Calculated properties

According to optB88-vdW, delta-tantalum nitride [Fm3̄m, no. 225] has a density of states within about 0.2 eV of the Fermi energy of 0.415 states/eV per atom, a Fermi velocity averaged over the Fermi surface of 9.680 10⁵ m/s, a VRH shear modulus G of 114.3 GPa, a modulus of elasticity (Hill average) of 307.6 GPa, a c11 of 713.5 GPa and a c12 of 138.8 GPa. In the lab, TaN (hcp) shows a Young's modulus of 575.6 GPa.
According to r2SCAN+rVV10, RuGa₂Al₆ [P6̄2m, no. 189] has a density of states within about 0.2 eV of the Fermi energy of 0.246 states/eV per atom.
According to DFT (r2SCAN), Pt₃Ga₂ [P3̄m1, no. 164] has a density of states within about 0.2 eV of the Fermi energy of 0.411 states/eV per atom.
At the DFT (PBEsol) level, SbRuO₃ [Pm3̄m, no. 221] (remark: doubtful) shows a density of states within about 0.2 eV of the Fermi energy of 0.783 states/eV per atom, an electron spin polarization in an energy window around EF of -30.68 % and a maximum spin magnetic moment on a single atom of 0.620 Bohr magnetons.
At the DFT (LDA) level, Ta4AlSn [I422] (on the lattice of Ta4AlGe) shows a density of states within about 0.2 eV of the Fermi energy of 0.650 states/eV per atom.
According to DFT (LDA), KBiNb₂O₆ [I4̄2m, no. 121] has a density of states within about 0.2 eV of the Fermi energy of 0.335 states/eV per atom.
At the mBEEF level, NiCu₂ [P3̄m1, no. 164] shows a density of states within about 0.2 eV of the Fermi energy of 0.577 states/eV per atom and a Fermi velocity averaged over the Fermi surface of 4.975 10⁵ m/s.
At the DFT (r2SCAN) level, B20 PtAl (-0.8% uniaxial deformation along [001]) shows a density of states within about 0.2 eV of the Fermi energy of 0.189 states/eV per atom, an energy relative to the unstrained structure of 0.687 meV/atom and an axial stress under uniaxial loading (tensile positive) of -1.899 GPa.